sinoite (disilicon dinitride oxide), nitrogen–hydrogen defect pair (N_{O}–H_{i}), charge -1, spin 1/2, about Cs symmetry, nucleus: H with 1 N at 1.03 Å, part of the defect, 2.42 Å from the atom with the most spin by HSE06 (remark: this charge is never the stable one) -> ¹H Fermi contact coupling 153 MHz, axial component b of the ¹H hyperfine tensor (with A∥ = a + 2b) 1.01 MHz, spin density integrated over the atom's Voronoi cell 0.085 electrons, local s-channel spin population (PAW-sphere projection) 0.037 electrons, site-projected net spin of p character (PAW sphere) -0.002 electrons
alpha-alumina (R-3c), carbon–hydrogen defect pair (C_{O}–H_{i}), charge 0, spin 1/2, about C1 symmetry, nucleus: H with 1 C at 1.09 Å and 1 Al at 1.86 Å, part of the defect, 1.09 Å from the atom with the most spin by HSE06 -> ¹H Fermi contact coupling -23.1 MHz, axial component b of the ¹H hyperfine tensor (with A∥ = a + 2b) -17.6 MHz, spin density integrated over the atom's Voronoi cell 0.065 electrons, local s-channel spin population (PAW-sphere projection) -0.005 electrons, site-projected net spin of p character (PAW sphere) 0.006 electrons
beta-silicon nitride (P63/m), boron–hydrogen defect pair (B_{Si}–H_{i}), charge -1, spin 1/2, about C1 symmetry, nucleus: H with 3 N at 2.35 to 2.50 Å and 2 Si at 2.57 to 2.63 Å, part of the defect and with the most spin by DD-PBE0 on HSE06 geometries (remark: this charge is never the stable one) -> ¹H Fermi contact coupling 1355 MHz, axial component b of the ¹H hyperfine tensor (with A∥ = a + 2b) -1.24 MHz, spin density integrated over the atom's Voronoi cell 0.798 electrons